Q: What does rev-vdW-DF2 give for Mg₈HfZr₃Pb₄ intermetallic (I4/mmm, #139) (remark: doubtful: it includes the strain energy of another functional's geometry)?
A: The alloy formation enthalpy from the P4/mmm parent compounds Mg₂HfPb and Mg₂ZrPb is -0.242 meV atom⁻¹.